Calculated properties

Compound & Space group & System & Method & Remark & Heat of formation [eV per atom] \\
\hline
BiSbTe$_2$Se$_2$ & C2/m, monoclinic & m/n superlattice, m = 2, n = 2 & PBEsol & - & -0.16 \\
PtZnO$_2$ & R$\bar{3}$m, rhombohedral & - & MACE-MPA-0 (machine-learned potential) & - & -0.94 \\
La$_2$AgPb & Fm$\bar{3}$m, cubic & - & PET-MAD-S 1.6 (machine-learned potential) & - & -0.53 \\
CrHfCN & Pmma & 2 + 2 superlattice & GAM & doubtful: it includes the strain energy of another functional's geometry & -0.11 \\
Hf6PtPd & Pm-3 & - & r²SCAN-L & doubtful: it includes the strain energy of another functional's geometry & -0.35 \\
Sc$_2$Ni$_8$ZnAu & P$\bar{4}$m2, tetragonal & m/n superlattice, m = 2, n = 2 & r²SCAN & - & -0.39 \\
CdHgS$_2$ & R3m, rhombohedral & - & LDA & doubtful: it includes the strain energy of another functional's geometry & -0.47 \\
CuIn$_2$AsS$_2$ & I$\bar{4}$m2, tetragonal & - & LDA & - & -0.44 \\
Sc2Te3 & I41md & - & MS1 & - & -0.99 \\
Li$_3$AgH$_4$Se$_2$S$_2$ & P2, monoclinic & m/n superlattice, m = 2, n = 2 & r²SCAN & - & -0.63 \\
PtPdSi & P4/nmm, tetragonal & - & r²SCAN & - & -0.66 \\
alpha′-Ag$_3$In & - & - & PBEsol & - & -0.05 \\
BaSr$_2$SnO & P4/mmm, tetragonal & - & MACE-MPA-0+D3(BJ) (machine-learned potential) & - & -1.60 \\
aluminum niobate & Fd$\bar{3}$m, cubic & - & PBEsol & - & -2.69 \\
V$_2$Pd & P4/nmm, tetragonal & - & AM05 & doubtful: it includes the strain energy of another functional's geometry & -0.19 \\
Sr$_4$AgAuO$_4$F$_2$ & C2/m, monoclinic & - & r²SCAN & - & -2.54 \\
BSi$_2$As & I$\bar{4}$2d, tetragonal & - & LDA & doubtful: it includes the strain energy of another functional's geometry & -0.06 \\
SrPt$_3$B & P4mm, tetragonal & - & PBEsol & - & -0.60 \\
MoWV$_8$ & P4/m, tetragonal & m/n superlattice, m = 1, n = 1 & WC & doubtful: it includes the strain energy of another functional's geometry & -0.05 \\
LaAlTe2 & Pm & - & PBEsol+D3(BJ) & doubtful: it includes the strain energy of another functional's geometry & -1.02 \\
Ni$_2$Au & P$\bar{3}$m1, trigonal & - & r²SCAN & doubtful: it includes the strain energy of another functional's geometry & 0.23 \\
Ca$_2$Mn$_2$SbAsH$_2$ & P2$_1$/m, monoclinic & m/n superlattice, m = 2, n = 2 & SCAN+rVV10 & not the ground state; doubtful: it includes the strain energy of another functional's geometry & -0.57 \\
Sr$_2$AlInBi$_4$ & Pmma, orthorhombic & m/n superlattice, m = 2, n = 2 & PET-MAD-S 1.6 (machine-learned potential) & - & -0.42 \\
SnMgSeTe & P6$_3$mc, hexagonal & - & AM05 & doubtful: it includes the strain energy of another functional's geometry & -0.61 \\